First-principles data

Q: What does r²SCAN+rVV10 give for AmFrS<sub>2</sub> (space group R-3m, no. 166)?
A: The wavelength (dip in reflectance) is 400 nm and the reflectance (dip in reflectance) is 17 %.

Task: estimate the r2SCAN result for RhBa<sub>2</sub>O<sub>3</sub>F (space group P4/nmm, no. 129).
Answer: electrons per atom (filled shells, Ba 5p) 5.9, band centre from the valence band top (filled shells, Ba 5p) -12.60 eV, electrons per atom (filled shells, Rh 4d) 7.3, band centre from the valence band top (filled shells, Rh 4d) -2.95 eV, electrons per atom (filled shells, O 2p) 5.0 and band centre from the valence band top (filled shells, O 2p) -3.76 eV

Q: What does r²SCAN+U shifted to the HSE06 gap give for V<sub>2</sub>CrO<sub>7</sub> (space group Pa-3, no. 205)?
A: The direct absorption at 589 nm is 44 per μm and the efficiency of an ideal solar cell 0.5 μm thick by direct absorption is 21.8 %.

Task: estimate the r2SCAN result for CeP<sub>5</sub> (space group P2<sub>1</sub>/m, no. 11).
Answer: electrons per atom (filled shells, Ce 5d) 1.9, band centre from the valence band top (filled shells, Ce 5d) -3.36 eV, electrons per atom (filled shells, Ce 4f) 1.2, band centre from the valence band top (filled shells, Ce 4f) -0.33 eV, electrons per atom (filled shells, P 3p) 3.4 and band centre from the valence band top (filled shells, P 3p) -4.16 eV

Task: estimate the HSE06 result for WCrMnGa (space group F-43m).
Answer: computed band gap 0.00 eV

Task: estimate the r²SCAN+rVV10 shifted to the HSE06 gap result for In<sub>2</sub>TeSe<sub>2</sub> (space group I4<sub>1</sub>md, no. 109).
Answer: refractive index at long wavelengths 2.51, electronic permittivity 6.31, refractive index at 589 nm 2.78, birefringence at long wavelengths 0.038, birefringence at 589 nm 0.021 and onset of direct absorption at 1 per μm 2.24 eV

Q: What does r²SCAN+rVV10 give for ScAgTe<sub>2</sub> (space group P-42<sub>1</sub>m, no. 113)?
A: The mean Bader basin volume (Ag) is 21.6 Å³, the mean Bader basin volume (Sc) is 12.0 Å³ and the mean Bader basin volume (Te) is 36.0 Å³.

Task: estimate the r2SCAN result for NdPd2Si (space group Pnma).
Answer: field gradient Vzz (Pd) -7.55 ×10²¹ V/m², field gradient's asymmetry (Pd) 0.84, quadrupole coupling size (Pd) 121 MHz, highest NQR line (Pd) 32.7 MHz, field gradient Vzz (Si) 1.90 ×10²¹ V/m² and field gradient's asymmetry (Si) 0.94